α-V₂O₅ (Pmmn), molybdenum-on-vanadium substitution by r²SCAN+rVV10 with HSE06 band edges (remark: further charges may be stable) -> emission peak if radiative (hole capture at charge 0) 2.21 eV
CsScMo₂O₈ (P-3m1), oxygen self-interstitial by r²SCAN with HSE06 band edges -> emission peak if radiative (hole capture at charge -1) 0.93 eV, emission width at 300 K (hole capture at charge -1) 0.90 eV
B8 BaO, oxygen vacancy by r²SCAN with HSE06 band edges (remark: further charges may be stable) -> emission peak if radiative (hole capture at charge +1) 1.69 eV
CaNb2O4 (Pbcm), O vacancy, site 4d at 0.49 0.64 0.25 by r²SCAN with HSE06 band edges -> emission peak if radiative (hole capture at charge -1) 1.26 eV
Li₅ReO₆ (C2/m), nitrogen-on-oxygen substitution, Wyckoff 4i, at 0.27 0 0.73 in direct coordinates by r²SCAN with HSE06 band edges -> emission peak if radiative (electron capture at charge 0) 0.70 eV
Rb₂Na₃ReO₆ (C2/m), molybdenum-on-rhenium substitution by r²SCAN with HSE06 band edges (remark: further charges may be stable) -> emission peak if radiative (electron capture at charge 0) 0.67 eV